{"formula": "GaAlO3", "sg": "P21", "case": "+1.5% [100] uniaxial strain", "xc": "PET-MAD-S 1.6 (machine-learned potential)", "elastic strain energy [meV/atom]": 0.945, "stress along the uniaxial loading direction (positive for tension) [GPa]": 1.460}
{"formula": "ordered In0.75Ga0.25N", "sg": "Pm", "case": "+3% [010] uniaxial strain, lateral dimensions fixed", "xc": "GFN1-xTB (tight binding)", "elastic strain energy [meV/atom]": 5.547, "stress along the uniaxial loading direction (positive for tension) [GPa]": 3.591}
{"formula": "Cu2TlSe2", "sg": "I4/mmm", "case": "(100)-plane biaxial strain: +1.2%", "xc": "PET-MAD-S 1.6 (machine-learned potential)", "elastic strain energy [meV/atom]": 1.164, "half-trace of the in-plane stress tensor (compression negative) [GPa]": 0.730}
{"formula": "zirconium nitride chloride (ZrNCl)", "case": "nanosheet, biaxially strained in plane by +1.2%", "xc": "CHGNet 0.3.0 (machine-learned potential)", "elastic strain energy [meV/atom]": 1.593, "average in-plane stress (tensile positive) [N/m]": 0.906}
{"formula": "stishovite (silica)", "sg": "P42/mnm", "case": "+2.4% [110] uniaxial strain, lateral dimensions fixed", "xc": "DFT-r2SCAN", "elastic strain energy [meV/atom]": 8.392, "stress along the uniaxial loading direction (positive for tension) [GPa]": 13.80}
{"formula": "Ga2BAs3", "sg": "P3m1", "case": "(10-10)-plane biaxial strain: +3.6%, cell clamped out of plane", "xc": "DFT-PBE", "elastic strain energy [meV/atom]": 28.02, "half-trace of the in-plane stress tensor (compression negative) [GPa]": 5.650}
{"formula": "rhombohedral bismuth ferrite", "case": "(0001)-plane biaxial strain: +2.4%", "xc": "MACE-MPA-0 (machine-learned potential)", "elastic strain energy [meV/atom]": 13.10, "half-trace of the in-plane stress tensor (compression negative) [GPa]": 6.462}
{"formula": "ferroelectric LiTaO3", "sg": "R3c", "case": "+1.6% uniaxial strain along [0001], other dimensions held", "xc": "DFT-PBEsol", "elastic strain energy [meV/atom]": 2.239, "stress along the uniaxial loading direction (positive for tension) [GPa]": 4.232}